* tetragonal Ba$_4$Fe$_2$S$_4$I$_5$ (I4/m, #87): r²SCAN+rVV10 maximum local magnetic moment 3.20 μ_B, μ$_{0M}$ 0.00 T